First-principles data

formula  space group  system  functional  remark  defect formation energy [eV]
CdHgSSe  R3m  neutral S-on-Se antisite defect (SSe), 28-atom cell, chemical potentials of the pure elements  GGA-PBEsol  -  -0.08
ordered In0.5Ga0.5Te  -  neutral Te monovacancy (VTe) (next to 3 Ga) in a sheet, 36-atom cell, chemical potentials of the pure elements  r2SCAN+SOC  doubtful: it includes the strain energy of another functional's geometry  3.06
CuLaOS  P4/nmm  neutral H interstitial defect (H_{i}), 32-atom cell, chemical potentials of the pure elements  PBE+D3  doubtful: it includes the strain energy of another functional's geometry  2.42
B2 RuTi  Pm-3m  neutral Ti monovacancy (VTi), 32-atom supercell, Ti-rich conditions  GGA-PBE  -  3.86
ordered Si0.5Ge0.5  Imm2  neutral Ge-on-Si antisite defect (GeSi) (site 5 of 5), 30-atom supercell, Ge-rich conditions  GGA-PBEsol  -  0.03
Br2ClCsSc  Cmmm  neutral Cs monovacancy (VCs), 30-atom supercell at +2.25% equibiaxial strain parallel to (110), pure elements as reservoirs  MACE-MPA-0 (machine-learned potential)  -  0.68
S2W  P63/mmc  neutral Li interstitial defect (Li_{i}), 24-atom supercell, W-rich conditions  PBE+D3(BJ)  -  -0.40
AlAs2Ga2Sb  Imm2  neutral Al monovacancy (VAl), 30-atom cell, chemical potentials of the pure elements  LDA  -  2.47
Zn4S3Se  P3m1  neutral Zn vacancy (site 4 of 4), 32-atom cell, from the pure elements  PET-OMat-S (machine-learned potential)  -  2.96
MnS  R-3m  neutral B interstitial, 28-atom cell, Mn-rich  RPBE  doubtful: it includes the strain energy of another functional's geometry  3.65
Ni2PS6Sb  P31m  neutral Sb-on-Ni antisite defect (SbNi), 30-atom cell, chemical potentials of the pure elements  PET-OMat-S (machine-learned potential)  doubtful: it includes the strain energy of another functional's geometry  1.18
AgGeSc  P31m  neutral Sc self-interstitial (Sc_{i}), 27-atom cell, chemical potentials of the pure elements  GGA-PBEsol  doubtful: a label or description may not fit the structure that was computed  3.21
NbWS2Se2  P-6m2  neutral W vacancy, 24-atom cell, from the pure elements  PET-OMat-S (machine-learned potential)  doubtful: it includes the strain energy of another functional's geometry  4.46
O5V2  Pnma  neutral vanadium monovacancy (v_{V}) (5-fold site), 28-atom supercell, O-rich conditions  r²SCAN  doubtful: it includes the strain energy of another functional's geometry  4.16
Li2TaNbO6  R3  neutral Nb vacancy, 40-atom cell, from the pure elements  GGA-PBE  doubtful: it includes the strain energy of another functional's geometry  17.08
AlInMgO4  Imma  neutral O self-interstitial (O_{i}), 28-atom cell, chemical potentials of the pure elements  r²SCAN  -  1.17
ordered Ge1.5Si1.5N4  Imm2  neutral Si monovacancy (VSi) (6-fold site), 28-atom cell, chemical potentials of the pure elements  r²SCAN  doubtful: the cell, or its vacuum, may be too small for this result  9.01
GeHf5N8  I-4  neutral H interstitial defect (H_{i}), 28-atom cell, chemical potentials of the pure elements  MACE-MPA-0+D3(BJ) (machine-learned potential)  doubtful: it relaxed to a cell whose proportions differ from the given one's by over 8%  -0.59
La5O9Y  P3m1  neutral O monovacancy (VO) (site 2 of 9), 45-atom cell, chemical potentials of the pure elements  GGA-PBE  -  6.44
RuNiGeSi  P21  neutral Si-on-Ru antisite, 32-atom cell, from the pure elements  r²SCAN  -  3.63
S2Ta  -  neutral S monovacancy (VS) in a sheet, 36-atom supercell, S-rich conditions  MACE-MPA-0 (machine-learned potential)  -  2.54
CMo2N3Ta2  P3m1  neutral Mo-on-Ta antisite defect (MoTa) (next to 6 N), 32-atom cell, chemical potentials of the pure elements  GGA-PBEsol  doubtful: it includes the strain energy of another functional's geometry  1.05
AlGaNP  Pmm2  neutral Al self-interstitial (Al_{i}), 32-atom cell, chemical potentials of the pure elements  PET-MAD-S 1.6 (machine-learned potential)  -  2.45
IrZr2  I4/mcm  neutral Zr monovacancy (VZr), 24-atom supercell, Zr-rich conditions  r²SCAN  -  2.97